Calculated properties

Formula & Space group & Theory & Elastic constant C44 [GPa] & Poisson's ratio (Hill average) & Longitudinal speed of sound in a polycrystal [km/s] & Transverse speed of sound in a polycrystal [km/s] & Elastic Debye temperature [K] \\
\hline
TaZrC & #156 & MACE-MPA-0 (machine-learned potential) & 21.30 & 0.360 & 4.633 & 2.167 & 293.8 \\